Computed values

Within RPBE + transition-state theory with a kT/h prefactor, an O vacancy near the interface of SiO₂ on polar 4H-SiC surfaces (3.1 Å into the amorphous SiO2 from interface 1, the Si face, (0001), of 4H-SiC against SiO2, total charge 0, reaction: Si-Si + a free H atom → Si• + H-Si, or a bridge of H) (remark: one path at one site in one model; not checked against measurements) is found to have a log10 kr (s⁻¹, ZPE-corrected, T = 125 °C) of -7.8 and a log10 kr (s⁻¹, ZPE-corrected, T = 400 °C) of 0.9. Within r2SCAN+rVV10 + transition-state theory with a kT/h prefactor, a Si-centred dangling bond with three O neighbours near the interface between nitrided SiO₂ and Si₀.₇₅Ge₀.₂₅(110) strained to Si (6.1 Å into the amorphous SiO2 from interface 1, total charge 0, reaction: Si• + HF → Si-F + H) (remark: one path at one site in one model; the released atom ends up bonded, not free; not checked against measurements) is found to have a log10 kr (s⁻¹, ZPE-corrected, T = 125 °C) of -18.9 and a log10 kr (s⁻¹, ZPE-corrected, T = 400 °C) of -5.7.